Calculated properties

compound	symmetry	system	method	remark	result
Co4 Ni1 Si4 V3	Pm	under biaxial strain of -2.4% in the (001) plane	WC	-	DOS within ~0.4 eV of E_F 0.915 states/eV per atom; degree of spin polarisation around E_F 4.46 %; maximum spin magnetic moment on a single atom 0.782 μB
manganese selenide	P6_3/mmc	-	PBE+rVV10L	not the ground state; doubtful	DOS within ~0.2 eV of E_F 0.606 states/eV per atom; ⟨v_F⟩ 4.172 10⁵ m/s